First-principles data

polar orthorhombic (Pca21) Hf0.5Zr0.5O2 with Er on 6.25% of the cation sites and compensating vacancies on 1.56% of the O sites, (111) film at 0% biaxial strain, one quasi-random Hf15Zr15Er2O63 cell, single domain, axis 1 the long one and 3 along the polarization as counted from fluorite by r2SCAN+rVV10 (remark: not checked against measurements) → elastic stiffness coefficient c11 (Voigt notation) 377 GPa, elastic stiffness coefficient c22 (Voigt notation) 388 GPa, elastic stiffness coefficient c33 (Voigt notation) 383 GPa, elastic stiffness coefficient c23 (Voigt notation) 128 GPa, elastic stiffness coefficient c13 (Voigt notation) 117 GPa, elastic stiffness coefficient c12 (Voigt notation) 151 GPa
Hf0.5Zr0.5O2 in the polar orthorhombic Pca2_1 structure with Al replacing 3.12% and Y replacing 3.12% of the cations, charge-balanced by vacancies on 1.56% of the O sites, unstressed, one Hf15Zr15AlYO63 special quasi-random structure, single-domain, long axis labelled 1, positive 3 along the polarization relative to the fluorite parent phase by DFT (PBEsol) (remark: not checked against measurements) → elastic stiffness coefficient c11 (Voigt notation) 337 GPa, elastic stiffness coefficient c22 (Voigt notation) 372 GPa, elastic stiffness coefficient c33 (Voigt notation) 372 GPa, elastic stiffness coefficient c23 (Voigt notation) 126 GPa, elastic stiffness coefficient c13 (Voigt notation) 105 GPa, elastic stiffness coefficient c12 (Voigt notation) 134 GPa